Q: What does r2SCAN+U give for BaFe$_{4}$O$_{8}$Sr (P$\bar{3}$1m)?
A: The magnetization M is 0.00 μB per atom.

Q: What does r2SCAN+rVV10 give for BeCl$_{4}$Tl$_{2}$ (P2$_{1}$/m)?
A: The magnetization M is 0.00 μB per atom.

Task: estimate the rev-vdW-DF2 result for Cs$_{2}$P$_{2}$S$_{6}$ (Immm).
Answer: magnetization M 0.00 μB per atom

Task: estimate the rev-vdW-DF2 result for BiScTe3 (R3m).
Answer: magnetization M 0.00 μB per atom